DFT results

## AuTaF6 [R-3]
HSE results
theoretical electronic band gap: 3.63 eV